Computed values

| Compound | Space group | Case | Functional | Remark | Result |
|---|---|---|---|---|---|
| a free-standing (111) film of 4 cation layers cut from cubic P-43m ZrO2 | - | bare, held to its symmetry | HSE06 on r2SCAN+rVV10 geometries | not checked against measurements; keeps its phase only while its symmetry is held | specific surface energy (mean of both faces) 1.08 J/m^2; energy measured from that of the bulk P21/c monoclinic structure 505.9 meV per cation; absolute electrostatic potential energy difference between the vacuum regions on either side of the slab 0.06 eV |
| gas-phase dissociative ionization e⁻ + InMe(acac) → InMe + acac⁺ (rearranged) + 2 e⁻ | - | acac: acetylacetonato | PBE0-D3(BJ)//ωB97X-D3(BJ) | not checked against measurements | thermochemical threshold at 0 K 10.75 eV |
| short-circuited Ir(111)/Hf0.5Zr0.5O2(111)/Ir(111) capacitor with the film in the ferroelectric Pca2_1 phase | - | 6 cation planes thick, ordered alloy, fcc Ir strained to fit the film, abrupt single-domain model, polarization counted from cubic fluorite, at the interface that the polarization points away from | r2SCAN+rVV10 | not checked against measurements | interlayer spacing between the last cation layer of the film and the first electrode layer 2.95 Å; corrugation of the electrode plane nearest the film 0.16 Å; net Bader charge on the half of the electrode adjacent to the interface 0.71 e/nm²; mean Bader charge q_Bader of the film's outermost O -1.21 e; maximum vertical offset Δz of the film's O from its outermost cations (positive toward the electrode) 1.02 Å |
| the gas-phase dissociative ionization e⁻ + IrH(CO)4 → IrH(CO)3 + CO⁺ + 2 e⁻ | - | - | PBE0-D3(BJ)//ωB97X-D3(BJ) | not checked against measurements | thermochemical threshold at 0 K 15.31 eV |
| isolated Cu adatom on Al(111) | - | - | RPBE | the same calculation in r2SCAN+rVV10 missed its lab check on metal adatoms | adatom binding energy relative to the free atom (negative = bound) -2.435 eV |
| gaseous Mo(MeCp)(CO)2 | - | name: dicarbonyl(methylcyclopentadienyl)molybdenum | ωB97M-V without VV10//ωB97X-D3(BJ) | not checked against measurements | mean static electronic polarizability volume α′ 20.4 Å3 |
| reaction chd* → cyclo[CH2CHCHCHCHCH]* + H* on Al-terminated γ-TiAl(110) | - | chd: 1,3-cyclohexadiene | optB88-vdW//rev-vdW-DF2 | not checked against measurements | ΔE_rxn (species adsorbed separately) -0.31 eV |
| H interstitial near SiO2 on polar-face 4H-SiC | - | 1.0 Å into the 4H-SiC from interface 1, the Si face, (0001), of 4H-SiC against SiO2, bonded to 1 C + 1 Si at charge +1, bonded to 3 Si at charge -1 | hybrid DFT (HSE06) | one site in one model; a metastable level; this method missed its lab check | (+1/0) charge transition level above the VBM of 4H-SiC 2.50 eV; depth of the +1/0 charge transition level below the conduction band edge of 4H-SiC 0.63 eV; +1/0 trap level above the valence band edge of amorphous SiO2 4.67 eV; CTL (+1/0) depth below the a-SiO2 CBM 2.80 eV |
| beta-Si3N4 | - | Rh_Si center, net spin 1 μB at charge 0 and 2 μB at charge -1 | HISS | this method missed its lab check | E(0/1-) - E_VBM 2.35 eV; E_CBM - E(0/1-) 4.27 eV |
| monoclinic Ga2O3 | - | v_Ga center, charge +2, spin 3/2, on the Ga site with 4 O at a mean 1.84 Å, about C1 symmetry, nucleus: O with 1 O at 1.31 Å and 2 Ga at 2.01 to 2.22 Å, 5.48 Å from the atom with the most spin | PBEsol on HSE06 geometries | a lower, rearranged state exists; the state is in doubt; the ground state is unsure | ¹⁷O hyperfine coupling (Axx + Ayy + Azz)/3 -6.18 MHz; oxygen-17 anisotropic hyperfine constant b, defined by A∥ = a + 2b -20.1 MHz; oxygen-17 quadrupole coupling constant (QCC) -12.6 MHz; spin-up minus spin-down electron count in the atom's Voronoi cell 0.367 electrons |
| third transition state in the aqueous cleavage of the Si-O bond of Si(OSiH3)(OH)2-OSiH3 (a cluster model of SiO2) by water | - | 3 further explicit waters, in pure water, associative path; at this point: H transfer | B3LYP-D4/C-PCM | - | Si–O_LG distance (LG: leaving group) 1.884 Å; magnitude of the imaginary vibrational frequency 607 1/cm |
| Si | Fd-3m | positive (interstitial-type) Frank partial with an Mo interstitial, Burgers vector 1/3⟨111⟩, line along ⟨110⟩, fault plane (111), core structure: 5/7 ring, with every atom fourfold, one defect per 15.4 Å of line | HSE06 on r2SCAN geometries | the same calculation in r2SCAN missed its lab check | defect–dislocation interaction energy, attraction counted as positive, Fermi energy 0.19 eV above the valence band edge 0.85 eV; defect–dislocation interaction energy, attraction counted as positive, Fermi energy 0.8 eV above the valence band edge 0.86 eV |
| the aqueous cleavage of the Si-O bond of SiF3-OSi(OH)3 (a cluster model of SiO2) by OH⁻ | - | 3 further explicit waters, etchant at 1 mol/L, associative path | ωB97M-V/C-PCM//B3LYP-D4 | this method missed its lab check | maximum Gibbs energy rise from the reactants or any minimum to a later transition state at 25 °C 77.0 kJ/mol; decadic logarithm of the Eyring–Polanyi rate per bond in s⁻¹ at 25 °C with etchant at 1 mol dm⁻³ -0.7 |
| the aqueous oxidation of the Si-Si bond of Si(OH)3-SiH2BH3⁻ (a cluster model of boron-doped silicon) by H2O2 | - | 3 further explicit waters, etchant at 1 mol/L, multistep oxidation | B3LYP-D4/C-PCM | this method missed its lab check; a lower path may exist | Gibbs free energy increase at 25 °C between the two points that define the ωB97M-V barrier 111.0 kJ/mol |
| amorphous In-Ga-Zn-O (In:Ga:Zn = 4:2:3) | - | O atom (bonded to 2 In and 2 Ga at 1.94 to 2.22 Å), defect-free, quenched sample 1 | r2SCAN with semicore states | such values missed their lab check; a learned potential made the glass | oxygen-17 quadrupolar coupling C_Q 2.88 MHz |
| CHOH* → COH* + H* on the Si-terminated NiSi2(111) surface | - | - | optB88-vdW//rev-vdW-DF2 | the same calculation in rev-vdW-DF2 missed its lab check | ETS − EIS, with the adsorbed reactant as initial state 1.45 eV |